First-principles data

zinc-blende gallium arsenide (F4̄3m, no. 216), interstitial N atom, N↑ − N↓ equivalent to 0 μB at q = +1 and 1 μB at q = 0, higher-lying local minimum at q = +1 by HISS -> mass-weighted displacement ΔQ between charge states +1 and 0 1.27 amu^½ Å, ΔR_max between charge states +1 and 0 0.05 angstrom
wurtzite aluminum nitride, Na-for-Al substitution, N↑ − N↓ equivalent to 3 μB at q = +1 and 2 μB at q = 0 by r²SCAN (remark: the spin is unsure) -> mass-weighted displacement ΔQ between charge states +1 and 0 0.87 amu^½ Å, ΔR_max between charge states +1 and 0 0.07 angstrom
diamond-cubic germanium, C–N complex (C_Ge–N_Ge), N↑ − N↓ equivalent to 0 μB at q = -1 and 1 μB at q = -2, higher-lying local minimum at q = -1 by HISS (remark: it has rearranged away from the named sites; one charge is never the lowest (negative U)) -> mass-weighted displacement ΔQ between charge states -1 and -2 3.11 amu^½ Å, ΔR_max between charge states -1 and -2 0.15 angstrom
CaF2 (Fm-3m), vacancy of Ca, net spin 0 μB at charge 0 and 1 μB at charge -1 by HSE -> mass-weighted displacement ΔQ between charge states 0 and -1 6.90 amu^½ Å, ΔR_max between charge states 0 and -1 1.07 angstrom
ordered Hf₀.₅Zr₀.₅O₂ (Pc, no. 7), Ti-for-Hf substitution, N↑ − N↓ equivalent to 1 μB at q = -1 and 2 μB at q = -2 by r²SCAN -> mass-weighted displacement ΔQ between charge states -1 and -2 1.21 amu^½ Å, ΔR_max between charge states -1 and -2 0.14 angstrom
cubic zinc sulfide, S-on-Zn antisite defect, N↑ − N↓ equivalent to 1 μB at q = +1 and 0 μB at q = 0 by DD-r2SCAN -> mass-weighted displacement ΔQ between charge states +1 and 0 4.21 amu^½ Å, ΔR_max between charge states +1 and 0 0.58 angstrom
4H-silicon carbide, Ga–H complex (Ga_Si–Hᵢ), at the k site of Si, total magnetic moment 1 μ_B for q = -1 and 0 μ_B for q = -2 by r²SCAN (remark: one charge is never the lowest (negative U); the pair isn't bound at some charges) -> mass-weighted displacement ΔQ between charge states -1 and -2 1.07 amu^½ Å, ΔR_max between charge states -1 and -2 0.19 angstrom
diamond cubic silicon, Zn–C complex (Zn_Si–Cᵢ), N↑ − N↓ equivalent to 1 μB at q = -1 and 0 μB at q = -2, higher-lying local minimum at q = -1 by HISS (remark: the same atoms are lower as another defect) -> mass-weighted displacement ΔQ between charge states -1 and -2 0.97 amu^½ Å, ΔR_max between charge states -1 and -2 0.10 angstrom
wurtzite gallium nitride, interstitial Ta atom, N↑ − N↓ equivalent to 1 μB at q = +2 and 0 μB at q = +1, higher-lying local minimum at q = +2 by r²SCAN (remark: the same atoms are lower as another defect) -> mass-weighted displacement ΔQ between charge states +2 and +1 6.25 amu^½ Å, ΔR_max between charge states +2 and +1 0.42 angstrom
zinc-blende cadmium telluride, Os-for-Cd substitution, N↑ − N↓ equivalent to 2 μB at q = 0 and 3 μB at q = -1 by r²SCAN (remark: the spin is unsure) -> mass-weighted displacement ΔQ between charge states 0 and -1 4.42 amu^½ Å, ΔR_max between charge states 0 and -1 0.14 angstrom
monoclinic gallium oxide, vanadium-for-Ga substitution, 4-coordinate Ga site, mean Ga–O bond length 1.84 Å, spin-only moments 0 μB (charge +2) and 1 μB (charge +1), charge +1 in a higher-lying local minimum by HSE -> mass-weighted displacement ΔQ between charge states +2 and +1 2.03 amu^½ Å, ΔR_max between charge states +2 and +1 0.16 angstrom
α-quartz silica, oxygen divacancy (v_O–v_O), N↑ − N↓ equivalent to 1 μB at q = +1 and 0 μB at q = 0, higher-lying local minimum at q = +1 by r²SCAN (remark: one charge is never the lowest (negative U)) -> mass-weighted displacement ΔQ between charge states +1 and 0 2.52 amu^½ Å, ΔR_max between charge states +1 and 0 0.27 angstrom